Task: estimate the transition-state theory on PBEsol with r2SCAN+rVV10's prefactor result for a single Mg adatom at a triangular-microfacet step edge (B step) on the (111) face of Ag (remark: the same calculation in r2SCAN+rVV10 missed its lab check on barriers; only a scale, as the barrier is under 3 kT).
Answer: rate per path of hopping on the terrace (25 °C) 4.7e+11 s⁻¹, rate per path of hopping on the terrace (100 °C) 6.3e+11 s⁻¹, rate per path of hopping on the terrace (250 °C) 9e+11 s⁻¹ and rate per path of hopping on the terrace (400 °C) 1.1e+12 s⁻¹